When the nearest metal to an H on metal at an O vacancy holding one H (charge +1) in non-crystalline In–Ga–Zn oxide with [In]:[Ga]:[Zn] = 3:2:1 is calculated with r²SCAN (remark: such values missed their lab check; a learned potential made the glass; some sites include a lasting rearrangement of the glass), the arithmetic mean of the unsigned ⁷¹Ga quadrupole couplings C_Q (eQV_zz/h) at 13 such gallium sites is 17.3 MHz, the minimum absolute ⁷¹Ga quadrupolar coupling constant C_Q among 13 sites where that atom is Ga is 9.1 MHz, the largest magnitude of the ⁷¹Ga quadrupole coupling constant C_Q over 13 sites where the metal is Ga is 29.4 MHz, the ⁷¹Ga NMR C_Q magnitude spread (1σ, 13 sites where that atom is Ga) is 6.6 MHz, the mean ⁷¹Ga quadrupolar coupling strength C_Q (magnitude) over 7 sites bonded to 3 O and 1 H is 19.7 MHz and the mean ⁷¹Ga quadrupolar coupling strength C_Q (magnitude) over 6 sites bonded to 4 O and 1 H is 14.5 MHz. We ran r²SCAN on the nearest metal to an H on metal at an O vacancy holding one H (charge +1) in a-GaZnO (Ga:Zn = 5:1) (remark: such values missed their lab check; a learned potential made the glass; some sites include a lasting rearrangement of the glass) and found that its arithmetic mean of the unsigned ⁷¹Ga quadrupole couplings C_Q (eQV_zz/h) at 24 such gallium sites is 21.0 MHz, its minimum absolute ⁷¹Ga quadrupolar coupling constant C_Q among 24 sites where that atom is Ga is 8.5 MHz, its largest magnitude of the ⁷¹Ga quadrupole coupling constant C_Q over 24 sites where the metal is Ga is 31.6 MHz and its ⁷¹Ga NMR C_Q magnitude spread (1σ, 24 sites where that atom is Ga) is 6.1 MHz. We ran HSE06 on r2SCAN geometries on a metal with a share of the trapped electrons at an O vacancy holding one H (charge -1; with two electrons trapped on metals) in amorphous In-Ga-Zn oxide (In:Ga:Zn = 1:2:1) (remark: such values missed their lab check; a learned potential made the glass; some sites may ionize in a larger cell; some sites aren't minima in HSE06; some sites include a lasting rearrangement of the glass; most sites are probably less stable than at charge +1) and found that its arithmetic mean of the unsigned ⁷¹Ga quadrupole couplings C_Q (eQV_zz/h) at 21 such gallium sites is 22.3 MHz, its minimum absolute ⁷¹Ga quadrupolar coupling constant C_Q among 21 sites where that atom is Ga is 6.7 MHz, its largest magnitude of the ⁷¹Ga quadrupole coupling constant C_Q over 21 sites where the metal is Ga is 34.6 MHz and its ⁷¹Ga NMR C_Q magnitude spread (1σ, 21 sites where that atom is Ga) is 8.5 MHz. We ran LAK on r2SCAN geometries on a metal with a share of the trapped electrons at an O vacancy holding one H (charge -1; with two electrons trapped on metals) in non-crystalline In–Ga–Zn oxide with [In]:[Ga]:[Zn] = 2:1:1 (remark: such values missed their lab check; a learned potential made the glass; most sites may ionize in a larger cell; some sites aren't minima in HSE06; some sites include a lasting rearrangement of the glass; most sites are probably less stable than at charge +1) and found that its largest magnitude of the ⁷¹Ga quadrupole coupling constant C_Q over 21 sites where the metal is Ga is 39.8 MHz, its ⁷¹Ga NMR C_Q magnitude spread (1σ, 21 sites where that atom is Ga) is 6.6 MHz, its mean abs. C_Q(⁷¹Ga), 16 GaO_3 sites is 22.0 MHz and its mean abs. C_Q(⁷¹Ga), 3 GaO_4 sites is 18.7 MHz. We ran r²SCAN on a metal with a share of the trapped electrons at an O vacancy holding one H (charge -1; with two electrons trapped on metals) in non-crystalline In–Ga–Zn oxide with [In]:[Ga]:[Zn] = 5:1:3 (remark: such values missed their lab check; a learned potential made the glass; most sites may ionize in a larger cell; most sites are probably less stable than at charge +1) and found that its arithmetic mean of the unsigned ⁷¹Ga quadrupole couplings C_Q (eQV_zz/h) at 4 such gallium sites is 16.2 MHz, its minimum absolute ⁷¹Ga quadrupolar coupling constant C_Q among 4 sites where that atom is Ga is 14.5 MHz, its largest magnitude of the ⁷¹Ga quadrupole coupling constant C_Q over 4 sites where the metal is Ga is 20.0 MHz and its ⁷¹Ga NMR C_Q magnitude spread (1σ, 4 sites where that atom is Ga) is 2.6 MHz. When the metal atom (of those within 4 Å) whose 1s level changes most at an O vacancy (charge +2) in a-InGaO (In:Ga = 2:1) is calculated with r²SCAN (remark: such values missed their lab check; a learned potential made the glass; some sites aren't minima in HSE06; some sites include a lasting rearrangement of the glass), the arithmetic mean of the unsigned ⁷¹Ga quadrupole couplings C_Q (eQV_zz/h) at 14 such gallium sites is 21.6 MHz, the minimum absolute ⁷¹Ga quadrupolar coupling constant C_Q among 14 sites where that atom is Ga is 9.0 MHz, the largest magnitude of the ⁷¹Ga quadrupole coupling constant C_Q over 14 sites where the metal is Ga is 33.2 MHz and the ⁷¹Ga NMR C_Q magnitude spread (1σ, 14 sites where that atom is Ga) is 7.3 MHz. When the nearest metal to an H on metal at interstitial H (charge -1) in non-crystalline In–Ga–Zn oxide with [In]:[Ga]:[Zn] = 2:3:1 is calculated with LAK on r2SCAN geometries (remark: such values missed their lab check; a learned potential made the glass; most sites include a lasting rearrangement of the glass; most sites probably have a lower form), the arithmetic mean of the unsigned ⁷¹Ga quadrupole couplings C_Q (eQV_zz/h) at 15 such gallium sites is 19.8 MHz, the minimum absolute ⁷¹Ga quadrupolar coupling constant C_Q among 15 sites where that atom is Ga is 10.2 MHz, the largest magnitude of the ⁷¹Ga quadrupole coupling constant C_Q over 15 sites where the metal is Ga is 35.5 MHz, the ⁷¹Ga NMR C_Q magnitude spread (1σ, 15 sites where that atom is Ga) is 8.0 MHz, the mean ⁷¹Ga quadrupolar coupling strength C_Q (magnitude) over 7 sites bonded to 3 O and 1 H is 21.4 MHz and the mean ⁷¹Ga quadrupolar coupling strength C_Q (magnitude) over 6 sites bonded to 4 O and 1 H is 16.9 MHz.